First-principles data

crystal & space group & case & theory & remark & result \\
\hline
In2Zr6N & Fm-3m & with the lattice vectors of Ti6In2N & PBEsol & - & mean distance to the nearest neighbour 2.293 Å; mean distance from the Zr site to its first shell of neighbours 2.113 Å \\
LiAgRh4 & Pmmm & +1.2% shear, axes [010] and [001] & r²SCAN & - & mean distance to the nearest neighbour 2.528 Å; shortest distance from Li to its first shell of neighbours 2.453 Å; longest distance from Li to its first shell of neighbours 2.722 Å \\
CsTl2InBr4 & P2/m & on the lattice of RbTl2InBr4 & r²SCAN & - & mean distance to the nearest neighbour 3.314 Å; mean distance from the Cs site to its 6 nearest neighbours 3.467 Å \\
Au3V4 & P6/mmm & - & r²SCAN & doubtful: two programs disagree under PBEsol & mean distance to the nearest neighbour 2.460 Å; mean distance from V to its nearest neighbour 2.358 Å \\
CsFeF6 & R-3m & - & HSE06 & doubtful: two programs disagree under PBEsol & mean distance to the nearest neighbour 1.925 Å; mean distance from the Fe site to its 6 nearest neighbours 1.743 Å \\
Sn4TiS4Se6 & P3m1 & +2.25% biaxial strain in the (0001) plane, other dimensions held & r2SCAN+D3(BJ) & - & mean distance to the nearest neighbour 2.635 Å; shortest distance from Sn to its first shell of neighbours 2.614 Å; longest distance from Sn to its first shell of neighbours 2.706 Å \\
Al2Co3W & P4/mmm & +1.5% biaxial strain in (001), no Poisson relaxation & r²SCAN & - & mean distance to the nearest neighbour 2.482 Å; shortest distance from Co to its first shell of neighbours 2.449 Å; longest distance from Co to its first shell of neighbours 2.930 Å \\
AlZr2Au3 & P4/mmm & on the lattice of MgZr2Au3 & PBEsol & - & mean distance to the nearest neighbour 2.864 Å; mean distance from the Al site to its 12 nearest neighbours 2.851 Å \\